C3H20N4S10 in Fmm2, No. 42; r2SCAN+D3(BJ); d_max from S to its first coordination shell: 1.727 angstrom
barium titanium sulfide BaTiS4 in C2/c, No. 15, -2% biaxial strain parallel to (100); r2SCAN; d_max from S to its first coordination shell: 2.233 angstrom; (100) out-of-plane strain: 1.528 %
magnesium zinc sulfide MgZnS2 in Pmc21, No. 26; HSE06; d_max from S to its first coordination shell: 2.452 angstrom
C14H12O8S4 in P-1, No. 2, uniaxial strain ε = -1% along [001]; r2SCAN+D3(BJ); d_max from S to its first coordination shell: 1.758 angstrom
lead cadmium tin sulfide PbCdSn4S6 in P2/m, No. 10, at p = 8 GPa; r2SCAN; d_max from S to its first coordination shell: 2.883 angstrom; relative volume change: -10.33 %
C16H10HgN4S4 in C2, -2.4% biaxial strain in the (001) plane; HSE06+D3; d_max from S to its first coordination shell: 1.720 angstrom
wurtzite-stannite Cu2CdGeS4 in Pmn21, No. 31, uniaxial strain ε = -0.8% along [001]; HSE06; d_max from S to its first coordination shell: 2.560 angstrom; average Poisson strain: 0.249 %
W2VSnS8 in Imm2, -0.75% biaxial strain in the (010) plane; r2SCAN+D3(BJ); d_max from S to its first coordination shell: 2.525 angstrom; (010) out-of-plane strain: 0.398 %
gold tantalum sulfide AuTaS3 in Cmcm, No. 63, at p = 12 GPa; r2SCAN; d_max from S to its first coordination shell: 2.703 angstrom; relative volume change: -9.273 %
Ag3PS4 in Pmn21, No. 31, uniaxial strain ε = -1.2% along [010]; r2SCAN; d_max from S to its first coordination shell: 2.066 angstrom; average Poisson strain: 0.790 %
Pb7S5Se2 in C2/m, No. 12, -1.5% biaxial strain parallel to (001); HSE06; d_max from S to its first coordination shell: 3.000 angstrom; (001) out-of-plane strain: 1.276 %
C17H22O5S in P1, No. 1, at p = 3 GPa; rVV10; d_max from S to its first coordination shell: 1.844 angstrom; relative volume change: -12.19 %
Li2CuSbS4 in Pc, No. 7, -2% biaxial strain parallel to (001); r2SCAN; d_max from S to its first coordination shell: 2.480 angstrom; (001) out-of-plane strain: 2.142 %
indium bismuth sulfide In2BiS4 in Imma, No. 74, uniaxial strain ε = +1.5% along [010]; r2SCAN; d_max from S to its first coordination shell: 2.831 angstrom; average Poisson strain: -0.651 %
Se2S in P1, No. 1, -3.6% biaxial strain parallel to (001); HSE06+D3; d_max from S to its first coordination shell: 2.188 angstrom; (001) out-of-plane strain: 2.273 %
Sr10N4SeS3 in P1, No. 1; HSE06; d_max from S to its first coordination shell: 3.181 angstrom